We ran r2SCAN molecular dynamics on a primary Al recoil in alumina (Al2O3) (corundum structure, bonded to 6 O, 190-atom cell at 0 K) (remark: this method missed its lab check in oxides) and found that its mean threshold displacement energy for any lasting damage, over 6 random directions is 51.2 eV, its Ed,min for any persistent damage (lowest of 12 recoil directions) is 15.0 eV, its mean displacement threshold energy for Frenkel pair creation, pair not necessarily involving the primary knock-on atom, averaged over 6 random recoil directions is 51.2 eV and its minimum threshold displacement energy, TDE, to create a Frenkel pair (struck atom or another) over 12 recoil directions is 16.4 eV.